{"compound": "WSe2", "system": "PKA on the W sublattice, 2H polytype, 6-fold Se-coordinated, 150-atom supercell at 0 K, r2SCAN+rVV10 lattice constants, recoil along [0.69 0.31 -1 -0.51], 31° from the nearest bond direction, impact parameter 1.3 Å to the Se atom 2.2 Å ahead", "method": "r2SCAN molecular dynamics", "remark": "not checked against measurements", "threshold displacement energy for any permanent damage [eV]": 26.0, "displacement threshold Td for generating any Frenkel pair [eV]": 26.0}
{"compound": "orthorhombic antipolar ZrO2 (space group No. 61, Pbca) containing erbium on 6.25% of its cation sites and charge-balancing oxygen vacancies on 1.56% of its O sites", "system": "+2% biaxial strain relative to the polar phase's (111) plane, lowest-energy orientation for this phase, one Zr30Er2O63 SQS cell", "method": "DFT (LDA)", "remark": "not checked against measurements", "total energy difference with respect to the Pca2_1 ferroelectric film [meV per formula unit]": -4.7}
{"compound": "rutile SnO2", "space_group": "No. 136", "system": "N–Ga defect pair (N(O)–Ga(Sn)), charge +4, C1 symmetry, local vibrational mode: the highest of 4 found about its light atoms", "method": "DFT (r2SCAN)", "KE(defect N)/KE(mode)": 0.51, "normalized kinetic energy distribution (KED) weight in the mode for a neighboring O atom 1.26 Å away from the defect's N": 0.33, "normalized kinetic energy distribution (KED) weight in the mode for a neighboring O atom 1.27 Å away from the defect's N": 0.16, "tilt of the defect N atom's oscillation direction away from the c-axis [°]": 46}
{"compound": "ordered Hf0.5Zr0.5O2", "space_group": "No. 7", "system": "W–La defect pair (W(Hf)–La(Zr)), polar orthorhombic phase, Hf and Zr in alternate (001) planes, charge -2, spin 3/2, about C1 symmetry, nucleus: O with 1 Hf at 2.05 Å, 1 W at 2.11 Å, 1 Zr at 2.18 Å and 1 La at 2.83 Å, 2.11 Å from the atom with the most spin", "method": "DD-PBE0 on HSE06 geometries", "remark": "the sign means little, as η is near 1", "CQ(¹⁷O) [MHz]": -1.96}
{"compound": "amorphous mixed oxide of indium, gallium and zinc in the atomic proportions 1:4:1", "system": "O atom (neighbours Ga at 1.80 Å (which has 4 O), In at 2.03 Å (5 O)), sample 2, generated by quenching, no defect introduced, smeared by 1 eV, energy axis anchored to the peak position measured for ZnO", "method": "LAK with a full core hole on r2SCAN geometries", "remark": "such values missed their lab check; a learned potential made the glass", "O K-edge absorption threshold (taken at a cross-section of 0.25 Mb) [eV]": 531.25, "centroid energy of the O K-edge absorption spectrum between 528 and 548 eV [eV]": 538.27, "O K-edge XAS peak position (1st of 2 peaks) [eV]": 533.9, "O K-edge photoabsorption peak location (no. 2 of 2) [eV]": 538.6}
{"compound": "In2O3 in the amorphous state", "system": "In atom (bonded to 6 O at 2.11 to 2.27 Å), defect-free, melt-quenched sample 5", "method": "DFT (r2SCAN)", "remark": "such values missed their lab check, which had only other elements; a learned potential made the glass", "¹¹⁵In nuclear quadrupole coupling constant (C_Q) [MHz]": -142, "EFG asymmetry parameter η": 0.45}
{"compound": "AlN in the amorphous state", "system": "reaction Al-N + CH3OH → Al-OCH3 + H-N of one molecule with one Al-N bond, product, from one representative scissile bond (1.87 Å) with the attacked Al centre bound to 4 N and the leaving-group N bound to 3 Al at 110° and 114° to the scissile bond", "method": "r2SCAN+rVV10", "remark": "a learned potential made the glass; other bonds change too; the molecule splits at another bond first; the attacked bond doesn't fully break", "distance of the departing nitrogen atom from the attacked aluminum atom [Å]": 1.94, "Al(attacked)–O(molecule) distance [Å]": 1.88, "O(molecule)–H(transferred) distance [Å]": 1.97, "distance between the leaving N and the transferred H [Å]": 1.03}
{"compound": "amorphous Ga-Zn-O with Ga:Zn = 2:1", "system": "O atom (neighbours Ga at 1.85 Å (which has 5 O), Ga at 1.86 Å (4 O), Zn at 2.05 Å (5 O)), sample 3, generated by quenching, no defect introduced, smeared by 1 eV, energy axis anchored to the peak position measured for ZnO", "method": "LAK with a full core hole on r2SCAN geometries", "remark": "such values missed their lab check; a learned potential made the glass", "O K-edge absorption threshold (taken at a cross-section of 0.25 Mb) [eV]": 532.43, "centroid energy of the O K-edge absorption spectrum between 528 and 548 eV [eV]": 538.64, "O K-edge XAS peak position (1st of 3 peaks) [eV]": 534.8, "O K-edge photoabsorption peak location (no. 2 of 3) [eV]": 537.6, "O K-edge absorption peak energy (3rd of 3 peaks) [eV]": 545.4}
{"compound": "β-Si3N4(0001) with 6.0 NH2 and 6.0 NH per nm²", "system": "band of the rock of CH2 bonded to C and N (mixed with the rock of CH3 bonded to C; rock of CH3 bonded to N; the higher in wavenumber of 2 such; one mode per cell) at the reacting site before the step N-Hf(NH2)(NEtMe)2* + NH3 → N-Hf(NH2)2(NEtMe)* + HNEtMe (earlier: Hf(NEtMe)4 binds at N-H and loses NEtMe as HNEtMe, then NH3 replaces the grafted group's NEtMe with NH2, releasing HNEtMe), 1.5 nm² cell", "method": "rev-vdW-DF2", "remark": "not checked against measurements", "infrared intensity per cell for polarization perpendicular to the surface [km/mol]": 0.7}
{"compound": "bismuth interstitial in amorphous La2O3", "system": "q = +1, midgap Fermi level, mean over the most stable site in each supercell", "method": "r2SCAN+rVV10 on r2SCAN geometries", "remark": "not checked against measurements; a learned potential made the glass; the glass settled further in some cells", "solution energy relative to bulk Bi [eV]": -0.25, "formation energy with μ_Bi set to the energy of an isolated Bi atom [eV]": -2.79}
{"compound": "β-PbF2 (111) surface", "system": "reaction Pb* + 2 F* + 2 SiBr4(g) → Pb vacancy + PbBr2(g) + 2 SiFBr3(g) at a top Pb atom (originally bonded to 7 F), 1.35 nm² supercell", "method": "HSE06-D3(BJ)//r2SCAN+rVV10", "remark": "r2SCAN+rVV10 missed its lab check on which materials etch; may include a rearrangement of the surface; the vacancy's form may be peculiar to r2SCAN+rVV10", "ΔE_overall per atom removed [eV]": 0.95}
{"compound": "Hf0.5Zr0.5O2 in the monoclinic P21/c phase, anion-doped with Se on 6.25% of anion sites", "system": "fully relaxed, single Hf16Zr16O60Se4 SQS", "method": "DFT (r2SCAN)", "remark": "not checked against measurements", "min(apc, bpc, cpc) [Å]": 5.233, "second-longest pseudocubic lattice parameter [Å]": 5.273, "longest cell edge in the pseudocubic setting [Å]": 5.295}